First-principles data

Q: What does LDA against the same mixture give for trigonal Li₈AlN (space group P3m1, no. 156) (compare: mixture)?
A: The LDA energy relative to the mixture of competing phases is 39 meV/atom.

Task: estimate the LDA against the same mixture result for tetragonal LiIn₃Bi (space group P4mm, no. 99) (compare: mixture).
Answer: LDA energy relative to the mixture of competing phases -16 meV/atom

Task: estimate the LDA against the same mixture result for trigonal NiSi₄ (space group P-3m1, no. 164) (compare: mixture).
Answer: LDA energy relative to the mixture of competing phases 148 meV/atom

Task: estimate the LDA against the same mixture result for cubic Ca₃GaN (space group Pm-3m, no. 221) (compare: mixture).
Answer: LDA energy relative to the mixture of competing phases 50 meV/atom

Q: What does LDA against the same mixture give for tetragonal Ni₃CdZn₂ (space group P4/mmm, no. 123) (compare: mixture)?
A: The LDA energy relative to the mixture of competing phases is 18 meV/atom.

Q: What does LDA against the same mixture give for cubic Li₂PbBi (space group Fm-3m, no. 225) (compare: mixture)?
A: The LDA energy relative to the mixture of competing phases is 26 meV/atom.